DFT results

r²SCAN+rVV10 run on La3OSn (C2/m) (remark: metallic, and in good metals electrons carry most of the heat) finished: bulk over shear modulus = 1.98, longitudinal sound speed = 3.47 km/s, transverse sound speed = 1.91 km/s, mean sound speed = 2.12 km/s, Debye temperature = 209 K, minimum lattice thermal conductivity = 0.44 W/(m K)
DFT-r2SCAN run on aluminogermanate sodalite Al3Ge3INa4O12 finished: bulk over shear modulus = 2.32, longitudinal sound speed = 5.46 km/s, transverse sound speed = 2.86 km/s, mean sound speed = 3.20 km/s, Debye temperature = 372 K, minimum lattice thermal conductivity = 0.95 W/(m K)
r²SCAN+rVV10 run on Bi3CaSr (Pnna) (remark: metallic, and in good metals electrons carry most of the heat) finished: bulk over shear modulus = 2.00, longitudinal sound speed = 3.00 km/s, transverse sound speed = 1.65 km/s, mean sound speed = 1.84 km/s, Debye temperature = 170 K, minimum lattice thermal conductivity = 0.34 W/(m K)
DFT-r2SCAN run on Ir3NbTi4 (Pmmm) (remark: metallic, and in good metals electrons carry most of the heat) finished: bulk over shear modulus = 2.62, longitudinal sound speed = 5.22 km/s, transverse sound speed = 2.62 km/s, mean sound speed = 2.94 km/s, Debye temperature = 353 K, minimum lattice thermal conductivity = 0.95 W/(m K)
DFT-r2SCAN run on Ca6OZn2 (P21/c) (remark: metallic, and in good metals electrons carry most of the heat) finished: bulk over shear modulus = 2.13, longitudinal sound speed = 4.17 km/s, transverse sound speed = 2.24 km/s, mean sound speed = 2.51 km/s, Debye temperature = 247 K, minimum lattice thermal conductivity = 0.53 W/(m K)
r²SCAN+rVV10 run on Cu2MnSiTe4 (I-42m) finished: bulk over shear modulus = 2.53, longitudinal sound speed = 3.94 km/s, transverse sound speed = 2.00 km/s, mean sound speed = 2.24 km/s, Debye temperature = 223 K, minimum lattice thermal conductivity = 0.49 W/(m K)
DFT-r2SCAN run on La2Ni3CuAs4 (P-4m2) (remark: metallic, and in good metals electrons carry most of the heat) finished: bulk over shear modulus = 2.16, longitudinal sound speed = 4.92 km/s, transverse sound speed = 2.63 km/s, mean sound speed = 2.94 km/s, Debye temperature = 339 K, minimum lattice thermal conductivity = 0.85 W/(m K)
DFT-r2SCAN run on YVMnSi2 (I-4m2) (remark: metallic, and in good metals electrons carry most of the heat) finished: bulk over shear modulus = 1.68, longitudinal sound speed = 6.09 km/s, transverse sound speed = 3.51 km/s, mean sound speed = 3.90 km/s, Debye temperature = 453 K, minimum lattice thermal conductivity = 1.1 W/(m K)
r²SCAN+rVV10 run on Se6TaTi2 (C2/m) (remark: metallic, and in good metals electrons carry most of the heat) finished: bulk over shear modulus = 1.88, longitudinal sound speed = 3.25 km/s, transverse sound speed = 1.81 km/s, mean sound speed = 2.02 km/s, Debye temperature = 213 K, minimum lattice thermal conductivity = 0.48 W/(m K)
DFT-r2SCAN run on Ba3MgRu2O9 (P63/mmc) finished: bulk over shear modulus = 1.90, longitudinal sound speed = 5.62 km/s, transverse sound speed = 3.12 km/s, mean sound speed = 3.48 km/s, Debye temperature = 433 K, minimum lattice thermal conductivity = 1.2 W/(m K)
r²SCAN+rVV10 run on S3Tl2Zr (P21/m) finished: bulk over shear modulus = 1.98, longitudinal sound speed = 3.11 km/s, transverse sound speed = 1.71 km/s, mean sound speed = 1.90 km/s, Debye temperature = 193 K, minimum lattice thermal conductivity = 0.42 W/(m K)
DFT-r2SCAN run on AgF3Pd (P21/m) finished: bulk over shear modulus = 4.00, longitudinal sound speed = 3.00 km/s, transverse sound speed = 1.30 km/s, mean sound speed = 1.47 km/s, Debye temperature = 181 K, minimum lattice thermal conductivity = 0.53 W/(m K)
r²SCAN+rVV10 run on C13H19NO3 (P21) finished: bulk over shear modulus = 1.88, longitudinal sound speed = 4.24 km/s, transverse sound speed = 2.36 km/s, mean sound speed = 2.63 km/s, Debye temperature = 393 K, minimum lattice thermal conductivity = 1.3 W/(m K)
r²SCAN+rVV10 run on C20H16Cd2N10O16 (P-1) finished: bulk over shear modulus = 2.18, longitudinal sound speed = 4.11 km/s, transverse sound speed = 2.19 km/s, mean sound speed = 2.45 km/s, Debye temperature = 342 K, minimum lattice thermal conductivity = 1.0 W/(m K)
DFT-r2SCAN run on Ag3Sc4Zn (P4/mmm) (remark: metallic, and in good metals electrons carry most of the heat) finished: bulk over shear modulus = 2.23, longitudinal sound speed = 4.81 km/s, transverse sound speed = 2.55 km/s, mean sound speed = 2.85 km/s, Debye temperature = 315 K, minimum lattice thermal conductivity = 0.76 W/(m K)
DFT-r2SCAN run on Mg2Ni3Si2 (Pmma) (remark: metallic, and in good metals electrons carry most of the heat) finished: bulk over shear modulus = 1.55, longitudinal sound speed = 6.02 km/s, transverse sound speed = 3.54 km/s, mean sound speed = 3.93 km/s, Debye temperature = 484 K, minimum lattice thermal conductivity = 1.2 W/(m K)